Simulation summary

chalcopyrite silver gallium diselenide, Mo_Ga, 1 out of 10 by DD-RSH-CAM -> net μ_spin per cell 1 μ_B, largest local spin magnetic moment μ_spin 0.746 μ_B
Hf₂ZrSnSe₈ (hafnium zirconium tin selenide) [P3m1], Al_Sn, 1 out of 4 by HSE06+D3(BJ) (remark: doubtful) -> net μ_spin per cell 1 μ_B